DFT results

Formula & Functional & Shortest Al-Ti distance (adsorbate Al, surface Ti) [angstrom] & Nearest-neighbor distance from adsorbate Al to surface Al [angstrom] & Shortest N-Al distance (adsorbate N, surface Al) [angstrom] & Al–C bond length in the adsorbate [angstrom] & Length of the C–C bond in the adsorbed state [angstrom] & Al–N bond length in the adsorbate [angstrom] \\
\hline
Al(N(CH3)2)(C2H5) adsorbed on Al-terminated γ-TiAl(110) & rev-vdW-DF2 & 2.71 & 2.79 & 2.00 & 2.00 & 1.54 & 2.01 \\